formula, symmetry, system, functional, remark, result
Ti3AlO, Cmcm, "(110) facet, slab thickness = 8.7 Å", r2SCAN+D3(BJ), -, density of electronic states g(E) within roughly 0.2 eV on either side of the Fermi level 0.912 states/eV per atom
Al5PSb4, I-4, -, HSE, -, calculated band-gap energy 1.77 eV
YAsS, Pnma, "(010) facet, slab thickness = 9.4 Å", r²SCAN, doubtful, work function 4.60 eV
Ta4WCr, P4/mmm, "neutral chromium-site vacancy (VCr), periodic cell with 24 atoms", GGA-PBEsol, -, density of electronic states g(E) within roughly 0.4 eV on either side of the Fermi level 1.006 states/eV per atom